Simulation summary

bare Ir(111), surface Ir atom (bonded to 9 Ir, and to N of the adsorbate; 0.1 Å above the adsorbate-free surface's top heavy atom; one of 2 alike) beside the adsorbed product of the step N2H4 → NH2* + NH2* (N2H4 dissociates at its N-N bond), coverage 0.98 per nm² by r²SCAN ΔSCF on r²SCAN+rVV10 geometries (remark: the product may have lower forms) => core-level Ir 4f7/2 binding energy (from the Fermi level, calibrated to one measured line) 60.78 eV, core-level Ir 4f7/2 binding-energy shift (relative to the substrate's own line) -0.03 eV, initial-state part of the Ir 4f7/2 shift (relative to the substrate's own line) -0.11 eV, final-state (screening) part of the Ir 4f7/2 shift (relative to the substrate's own line) 0.08 eV